Simulation summary

- TlCuMnS3 in P21/m: r2SCAN meta-GGA net spin moment 0.53 μ_B/atom
- Tl3Y(BO3)2 in P-3m1: r2SCAN meta-GGA computed electronic band gap 2.57 eV
- KTi(SO4)2·H2O in P2_1/m: r2SCAN+U effective electron mass in the b direction 1.4 mₑ
- Cs3As in P6_3cm: r2SCAN+rVV10 E_form -0.47 eV/atom
- C11H11CdNO5 in P-1: r2SCAN+rVV10 bulk modulus K 20 GPa
- CuAg2Au in I4/mmm: r2SCAN meta-GGA PDOS(E_F) of copper 3d orbitals per eV per atom of Cu 0.094, PDOS(E_F) of silver 4d orbitals per eV per atom of Ag 0.044, PDOS(E_F) of gold 5d orbitals per eV per atom of Au 0.068
- BaAg2SiTe2Se2 in C2: r2SCAN+rVV10 single-crystal elastic constant C46 -1.5 GPa
- La4SiSb in C2/c: r2SCAN meta-GGA d ln μ/d ln V of the magnetic moment μ 2.20, bulk modulus (K) 39.4 GPa
- ErAgPb in P-62m: r2SCAN meta-GGA DOS at the Fermi level (SOC included) 0.11 per eV per atom
- Sr4PtN in C2/c: r2SCAN meta-GGA minimum strontium–nitrogen bond distance d_min 2.58 Å, minimum strontium–platinum bond distance d_min 3.02 Å
- Fr4Mn3F10 in I4/mmm: r2SCAN+U E_form -2.95 eV/atom
- Y2Rh2Zn in C2/c: r2SCAN meta-GGA avg. Bader charge (Y) 1.62 e, avg. Bader charge (Rh) -1.50 e, avg. Bader charge (Zn) -0.23 e
- InGa2AlSe6 in C2/c: r2SCAN+rVV10 volume per atom 23.6 Å^3/atom
- La3Pd12Al in P4/mmm: r2SCAN meta-GGA volume per atom 17.6 Å^3/atom
- TlFe2AuBr8 in P-1: HSE06 hybrid DFT largest sphere-integrated Fe moment magnitude 3.91 μB, largest sphere-integrated Br moment magnitude 0.15 μB
- NaCeS2 in R-3m: r2SCAN meta-GGA abs(C_Q) for S 0.143 MHz, highest-frequency S NQR line 0.071 MHz